Nb₃Mo₂CrC₂N₄ (Cm, No. 8); AM05; electronic DOS in a window of about ±0.4 eV centered on the Fermi energy: 0.387 states/eV per atom
NbW₂MoS₈ (Pmm2, No. 25), +1.2% shear strain between [001] and [100]; GFN1-xTB (tight binding); electronic DOS in a window of about ±0.4 eV centered on the Fermi energy: 0.390 states/eV per atom; E_strain: 0.487 meV atom⁻¹; shearing stress (τ): 0.770 GPa
NiRuAl₃ (Cmcm, No. 63); HSE06; electronic DOS in a window of about ±0.4 eV centered on the Fermi energy: 0.363 states/eV per atom
Pd3Pt3Al8 (P2/m); PBEsol; electronic DOS in a window of about ±0.4 eV centered on the Fermi energy: 0.269 states/eV per atom
PdRu7Ge4 (P-3m1); optPBE-vdW; electronic DOS in a window of about ±0.4 eV centered on the Fermi energy: 0.752 states/eV per atom; spin polarization ratio near the Fermi energy: -15.08 %; largest atomic spin magnetic moment: 0.820 μB
CrAs₂ (Pnnm, No. 58), spins 90° spiral; vdW-DF-cx; electronic DOS in a window of about ±0.4 eV centered on the Fermi energy: 0.509 states/eV per atom; largest atomic spin magnetic moment: 1.892 μB; E − E(FM start): 41.81 meV per Cr atom
CoGe₂ (Cmce, No. 64); optB88-vdW; electronic DOS in a window of about ±0.4 eV centered on the Fermi energy: 0.457 states/eV per atom
Zr4Ti4CdAg3 (I4mm), on the lattice of Zr4Ti4CuAg3; PBEsol; electronic DOS in a window of about ±0.4 eV centered on the Fermi energy: 0.877 states/eV per atom
Ti₂AsPSe₈ (C2/m, No. 12); HSE06+D3(BJ); electronic DOS in a window of about ±0.4 eV centered on the Fermi energy: 0.272 states/eV per atom
NbVB2 (P21/m), P21/m order with 60% unlike pairs; PBEsol; electronic DOS in a window of about ±0.4 eV centered on the Fermi energy: 0.304 states/eV per atom; total energy with respect to the Amm2-ordered phase: 18.95 meV atom⁻¹
SiTe₂ (Pa-3, No. 205); LDA+SOC; electronic DOS in a window of about ±0.4 eV centered on the Fermi energy: 0.542 states/eV per atom; E − E_1T: 121.6 meV atom⁻¹
CoNiV₂Sb₄ (P-31m, No. 162); r2SCAN; electronic DOS in a window of about ±0.4 eV centered on the Fermi energy: 0.731 states/eV per atom; total energy with respect to the P-3m1-ordered phase: -2.199 meV atom⁻¹